crystal & system & theory & remark & quadrupole coupling C_Q of ¹⁷O [MHz] \\
\hline
low-density a-InGaZnO$_{4}$ model with ρ = 5.24 g·cm⁻³ & O atom (bonded to 3 In at 2.06 to 2.11 Å), defect-free, melt-quenched sample 6 & HSE06 on r2SCAN geometries & such values missed their lab check; a learned potential made the glass & 5.27 \\